DFT results

transition-state theory with Eckart tunneling on ωB97M-V//ωB97X-D3(BJ) predicts that Al(CH3)3 + OH → Al(CH2)(CH3)2 + H2O (abstraction, gas phase) (remark: in ωB97M-V at 300 °C it's limited by collisions, so only an upper bound; overstated, as the saddle lies below the reactants; the pair may be trapped as a complex) has a log10 of the ratio of reaction rate to collision rate at 100 °C in the high-pressure limit of 0.0, a log10 of the ratio of reaction rate to collision rate at 200 °C in the high-pressure limit of 0.0, a log10 of the ratio of reaction rate to collision rate at 300 °C in the high-pressure limit of 0.0 and a log10 of the ratio of reaction rate to collision rate at 400 °C in the high-pressure limit of 0.0. rev-vdW-DF2//r²SCAN+rVV10 predicts that the reaction Ti* + F* + Hhfac(g) → Ti(hfac)* + HF(g) at a top Ti atom (originally bonded to 4 O and 2 F) on fluorinated anatase TiO2(101), with 10.3 F per nm² (1.16 nm² cell) (remark: not checked against measurements) has an energy change on ligand uptake of 0.32 eV. HSE06 + Boltzmann transport with a constant mean free path gives Ca3Au (Pnma) (r2SCAN structure, axes c < a < b) (remark: the same calculation in r2SCAN missed its lab check) an apparent Hall density at T = 295 K based on the magnitude of the average R_H of 7.45 ×10²² cm⁻³ and a Hall-effect mobility at 295 K per nm of carrier mean free path of 0.410 cm² V⁻¹ s⁻¹. LDA predicts that polar orthorhombic (Pca21) Hf0.5Zr0.5O2 with Zn on 3.12% of the cation sites and compensating vacancies on 1.56% of the O sites ((111) film at 0% biaxial strain, one quasi-random Zr16Hf15ZnO63 cell, single domain, axis 1 the long one and 3 along the polarization as counted from fluorite) (remark: not checked against measurements) has an effective piezoelectric coefficient d33,f of a clamped film along the film normal of -1.51 pm/V. HSE06 predicts that diffusion of the pair of substitutional Ge and a vacancy on Si sites along the Σ7 (321)[-111] symmetric tilt grain boundary in diamond-cubic Si (charge 0) (remark: not checked against measurements) has an energy of the segregated defect minus that of the same defect in bulk Si of -3.24 eV. r²SCAN ΔSCF on HSE06 geometries predicts that a Hf atom (bonded to 6 O at 2.11 to 2.34 Å; 2.0 Å from the defect's centre; 4.0 Å into the orthorhombic Hf0.5Zr0.5O2 from the interface) at an O vacancy (charge 0; 3.0 Å into the orthorhombic Hf0.5Zr0.5O2 from the interface) in a stack of interface model of orthorhombic Hf0.5Zr0.5O2(100) on a-SiO2 (remark: atoms' shifts narrowly missed their lab check; one small model of the interface; the alloy is an ordered stand-in; the frozen core made Hf's shifts 21% too large in test molecules) has a defect-induced shift in the Hf 4f binding energy of the same atom of -0.54 eV. rev-vdW-DF2 predicts that the band of the Si-N stretch of NH2 bonded to Mo and Si (mixed with the motion of the slab's own bonds; one mode per cell) at the reacting site after the step Mo(CO)6 → Mo(CO)5* + CO on β-Si3N4(0001) with surface densities of 6.0 nm⁻² for NH2 and 6.0 nm⁻² for NH (1.5 nm² surface cell) (remark: the product may have lower forms) has a ⟨d⟩ of the stretching bonds of 1.787 Å. r²SCAN+rVV10 gives cation-anion co-doped m-ZrO2 (P21/c), Gd on 6.25% of cation sites, F on 3.12% of anion sites (stress-free, Zr30Gd2O62F2 SQS supercell, one configuration) a mean static dielectric constant at fixed strain of 19.5, a lowest principal static dielectric constant at constant strain of 16.1, an intermediate principal component of the static permittivity tensor (clamped) of 20.7 and a largest principal static dielectric constant at fixed strain of 21.8. binary-encounter-Bethe (BEB) theory on Hartree-Fock orbitals with an ωB97M-V threshold predicts that gaseous ZnEt(OtBu) (name: (tert-butoxo)(ethyl)zinc) (remark: not checked against measurements) has a total ionisation cross section σ_ion for 10 eV electrons of 0.146 Å², a total ionisation cross section σ_ion for 12 eV electrons of 0.609 Å², a total ionisation cross section σ_ion for 15 eV electrons of 2.10 Å², a total ionisation cross section σ_ion for 20 eV electrons of 6.32 Å², a total ionisation cross section σ_ion for 30 eV electrons of 12.8 Å² and a total ionisation cross section σ_ion for 50 eV electrons of 18.5 Å². B2GP-PLYP-D3(BJ)//ωB97X-D3(BJ) gives the Ti(OH)3⁺ + OH⁻ channel in the electron-impact ion-pair dissociation of gas-phase Ti(OH)4 (remark: not checked against measurements) a thermochemical threshold at 0 K of 10.07 eV. harmonic transition-state theory on RPBE//rev-vdW-DF2 predicts that Al-to-Ru transfer of CH3CH(CH2)CH3 on Al-terminated RuAl(100) (Al(CH3CH(CH2)CH3)3Cl* + RuCl3* → Al(CH3CH(CH2)CH3)2Cl* + Ru(CH3CH(CH2)CH3)Cl3*) (remark: a bond is so stretched that an adsorbate may be little more than its pieces; the barrier may be far too high, as the path may not begin at the reactant's lowest pose; only an estimate, as no saddle converged) has a base-10 logarithm of the per-site forward rate constant in s⁻¹ at 200 °C and unit coverages of -3.4, a base-10 logarithm of the per-site forward rate constant in s⁻¹ at 300 °C and unit coverages of -0.8 and a base-10 logarithm of the per-site forward rate constant in s⁻¹ at 400 °C and unit coverages of 1.1. rev-vdW-DF2 gives the H-elimination step SiHN(C(CH3)(NCH3))(CH3)(ad) → SiN(C(CH3)(NCH3))(CH3)(ad) + H(ad) on Cu(111) (remark: not checked against measurements) a reaction energy at infinite separation of the adsorbed species of 0.01 eV.